Simulation summary

According to PBEsol+SOC, TaPtCoZn (F-43m) (remark: not the ground state) has a net magnetic moment of 0.4 μB/atom. According to r²SCAN, MnV5B8 (C2) has a net magnetic moment of 0.2 μB/atom. At the r²SCAN level, Cs2KVF7 (P4/mbm) shows a net magnetic moment of 0.1 μB/atom. According to LDA, NaFeF3 (Cmcm) (-1% uniaxial strain along [010]) has a net magnetic moment of 0.8 μB/atom. According to PBEsol, TlNiF3 (Pm-3m) (in the TlPdF3 lattice) has a net magnetic moment of 0.4 μB/atom. In experiments on unstrained TlNiF3 (6H, P63/mmc), the saturation moment per atom is 0.084 μB (77 K). According to HSE06, Cs3NiO2 (P4_2/mnm) has a net magnetic moment of 0.2 μB/atom. According to r²SCAN, Ta2MnPd9 (P4/mmm) has a net magnetic moment of 0.4 μB/atom. According to AM05, CoNi2Ga (P4/mmm) (ε_biax = -3% in the (001) plane) has a net magnetic moment of 0.4 μB/atom. According to r²SCAN, W3Co4Ag (P3m1) has a net magnetic moment of 0.7 μB/atom. According to PBEsol, Cs2IrCl4IBr (I4mm) has a net magnetic moment of 0.1 μB/atom. According to LAK, MnFe5Al6 (P4/mmm) ([110], [001] shear strain component = +2.25%) has a net magnetic moment of 1.1 μB/atom. According to LDA, Mn2RuGa3 (P4/mmm) has a net magnetic moment of 0.0 μB/atom. According to LDA+U, CrGaF6 (R-3) (on the lattice of CrAlF6) has a net magnetic moment of 0.4 μB/atom. According to r²SCAN, CuFe2Si (Fm-3m) has a net magnetic moment of 1.2 μB/atom. According to AM05, MnRhNiGa (Pmmm) has a net magnetic moment of 1.1 μB/atom. According to LDA, MnFeNi2 (Pmmm) (uniaxial [001] strain of +3%, laterally clamped) (remark: not the ground state) has a net magnetic moment of 1.3 μB/atom.